Computed values

When perovskite SrHfO3 with 2 Y for Hf and 1 O vacancy in 8 formula units (lowest arrangement found, stress-free, space group Pm) is calculated with GGA-PBEsol (remark: not checked against measurements), the theoretical band-gap energy is 2.81 eV.
When wurtzite GaN alloyed with Sc at 8.33% of the cation sites ((0001) layer, -2% biaxial strain, one quasi-random Ga44Sc4N48 structure, lowest polarization-inversion path found with no constraint on the path, 48 formula units) is calculated with HSE06 on r2SCAN+rVV10 geometries, the theoretical band-gap energy (at the transition state) is 3.48 eV.